Relaxed structures from a DFT study of the reaction AsH3(g) → AsH2* + H* (dissociative adsorption; AsH2 goes to the As atom and H to the Si atom) at the two atoms of one dimer (bare Si and bare As) on clean Si(001)-2×1

They can include metastable forms and reference structures, such as a clean host or a free molecule. Learned potentials proposed many of the starting structures, and made any amorphous part.

A slab (As2H35Si111, net moment 1 μB), relaxed in r2SCAN+rVV10 with the first 64 atoms held:
148
Lattice="15.3748 0 0 0 15.3748 0 0 0 25" pbc="T T F"
H 1.922 0.789 6
H 5.766 0.789 6
H 9.609 0.789 6
H 13.453 0.789 6
H 1.922 3.055 6
H 5.766 3.055 6
H 9.609 3.055 6
H 13.453 3.055 6
H 1.922 4.633 6
H 5.766 4.633 6
H 9.609 4.633 6
H 13.453 4.633 6
H 1.922 6.899 6
H 5.766 6.899 6
H 9.609 6.899 6
H 13.453 6.899 6
H 1.922 8.476 6
H 5.766 8.476 6
H 9.609 8.476 6
H 13.453 8.476 6
H 1.922 10.742 6
H 5.766 10.742 6
H 9.609 10.742 6
H 13.453 10.742 6
H 1.922 12.32 6
H 5.766 12.32 6
H 9.609 12.32 6
H 13.453 12.32 6
H 1.922 14.586 6
H 5.766 14.586 6
H 9.609 14.586 6
H 13.453 14.586 6
Si 1.922 1.922 6.968
Si 5.766 1.922 6.968
Si 9.609 1.922 6.968
Si 13.453 1.922 6.968
Si 1.922 5.766 6.968
Si 5.766 5.766 6.968
Si 9.609 5.766 6.968
Si 13.453 5.766 6.968
Si 1.922 9.609 6.968
Si 5.766 9.609 6.968
Si 9.609 9.609 6.968
Si 13.453 9.609 6.968
Si 1.922 13.453 6.968
Si 5.766 13.453 6.968
Si 9.609 13.453 6.968
Si 13.453 13.453 6.968
Si 0 1.922 8.327
Si 3.844 1.922 8.327
Si 7.687 1.922 8.327
Si 11.531 1.922 8.327
Si 0 5.766 8.327
Si 3.844 5.766 8.327
Si 7.687 5.766 8.327
Si 11.531 5.766 8.327
Si 0 9.609 8.327
Si 3.844 9.609 8.327
Si 7.687 9.609 8.327
Si 11.531 9.609 8.327
Si 0 13.453 8.327
Si 3.844 13.453 8.327
Si 7.687 13.453 8.327
Si 11.531 13.453 8.327
Si 7.625 0.001 9.686
Si 11.548 0 9.686
Si 15.319 0.001 9.683
Si 3.905 3.842 9.679
Si 7.668 3.842 9.685
Si 11.589 3.844 9.683
Si 15.354 3.845 9.686
Si 3.862 7.689 9.684
Si 7.624 7.687 9.677
Si 11.557 7.687 9.679
Si 15.32 7.687 9.681
Si 3.9 11.532 9.683
Si 7.669 11.533 9.686
Si 11.589 11.53 9.686
Si 15.352 11.53 9.687
Si 3.865 15.373 9.687
Si 1.9 0.001 10.945
Si 9.579 0.002 10.946
Si 1.952 3.844 10.936
Si 9.633 3.842 10.945
Si 1.9 7.689 10.946
Si 9.583 7.686 10.922
Si 1.945 11.532 10.944
Si 9.633 11.533 10.95
Si 13.429 -0.002 11.137
Si 5.79 3.837 11.139
Si 13.473 3.85 11.142
Si 5.741 7.684 11.139
Si 13.435 7.688 11.136
Si 5.789 11.537 11.14
Si 13.474 11.524 11.148
Si 5.74 0.003 11.151
Si 9.638 5.774 12.246
Si 9.636 9.596 12.248
Si 1.928 1.923 12.259
Si 9.611 1.924 12.277
Si 1.927 5.768 12.257
Si 1.918 9.612 12.273
Si 1.922 13.452 12.271
Si 9.612 13.457 12.278
Si 13.463 1.922 12.539
Si 5.738 5.76 12.542
Si 5.746 9.609 12.54
Si 13.458 13.453 12.546
Si 5.756 1.926 12.565
Si 13.448 5.775 12.551
Si 13.444 9.599 12.559
Si 5.764 13.453 12.561
Si 0.131 1.834 13.76
Si 7.795 1.807 13.818
Si 3.722 2.05 13.818
Si 11.441 2.03 13.797
Si 3.72 5.636 13.817
Si 11.398 5.747 13.772
Si 7.797 5.784 13.753
Si 0.127 5.856 13.753
Si 0.099 9.499 13.808
Si 7.797 9.581 13.755
Si 11.392 9.625 13.777
Si 3.728 9.716 13.812
Si 3.732 13.35 13.811
Si 11.437 13.344 13.804
Si 0.105 13.56 13.806
Si 7.796 13.568 13.816
Si 2.846 0.013 14.524
Si 10.552 0 14.545
Si 2.851 7.675 14.526
Si 0.986 11.528 14.543
Si 8.729 11.563 14.538
Si 8.729 3.807 14.553
Si 0.862 3.848 14.755
Si 8.579 7.682 14.898
Si 0.624 0.02 15.232
Si 10.959 3.887 15.213
Si 0.627 7.664 15.231
As 10.985 7.683 15.177
Si 10.944 11.486 15.208
Si 8.329 0 15.269
Si 3.216 3.843 15.332
Si 3.21 11.534 15.268
H 13.506 3.948 16.663
As 15.007 3.876 16.835
H 15.154 2.679 17.724
H 15.26 4.994 17.8
